Simulation summary

| crystal | symmetry | system | method | result | observed |
|---|---|---|---|---|---|
| Y2In2GaN5 (yttrium indium gallium nitride) | R-3m | - | r²SCANh | computed smallest direct gap 2.475 eV | - |
| SnPb2SeS2 | C2/c | - | hybrid DFT (HSE06) | computed smallest direct gap 0.396 eV | - |
| ilmenite-type cadmium metastannate | - | -2.4% biaxial strain in the (10-10) plane | DFT-LDA | computed smallest direct gap 1.326 eV | unstrained CdSnO3 (ilmenite, R-3): band gap = 3.07 eV |
| NaLiAu2F8 (sodium lithium gold fluoride) | C2/m | +2.4% biaxial strain in the (001) plane | hybrid DFT (HSE06) | computed smallest direct gap 4.578 eV; energy relative to the unstrained cell 3.118 meV/atom; mean in-plane stress, positive in tension 1.337 GPa | - |
| BaMg2As2O8 | R-3 | at 3 GPa | hybrid DFT (HSE06) | computed smallest direct gap 5.745 eV | - |
| Zn2Cd3SSe4 | Imm2 | +0.75% biaxial strain in the (001) plane | hybrid DFT (HSE06) | computed smallest direct gap 1.824 eV; energy relative to the unstrained cell 0.524 meV/atom; mean in-plane stress, positive in tension 0.432 GPa | - |
| ZnSiN2 (zinc silicon nitride) | R3m | at 10 GPa | PBE0 | computed smallest direct gap 3.081 eV | - |
| ZnN6 (zinc nitride) | P2_1/c | +1% biaxial strain in the (001) plane | HSE06+D3(BJ) | computed smallest direct gap 5.310 eV | - |
| K2HSeI | P2_1/m | - | HISS | computed smallest direct gap 4.543 eV | - |
| AlB2N3 | I-4m2 | +0.75% biaxial strain in the (110) plane | DFT-LDA | computed smallest direct gap 3.526 eV | - |
| Al2AsSb | C222 | - | DFT (r2SCAN) | computed smallest direct gap 1.477 eV | - |
| InGaAl2N4 (indium gallium aluminum nitride) | P-42m | at 10 GPa | SOGGA11-X | computed smallest direct gap 5.417 eV | - |
| NaYOsH6 | F-43m | at 12 GPa | hybrid DFT (HSE06) | computed smallest direct gap 4.388 eV | - |
| RbKAgTiOF5 | Imm2 | - | DD-r²SCANH+SOC | computed smallest direct gap 7.187 eV | - |
| Ba2SrMgS4 (barium strontium magnesium sulfide) | P2/m | - | GW (G₀W₀@r²SCAN) | computed smallest direct gap 3.647 eV | - |
| Ga3AlP4 (gallium aluminum phosphide) | R3m | - | hybrid DFT (HSE06) | computed smallest direct gap 2.664 eV | - |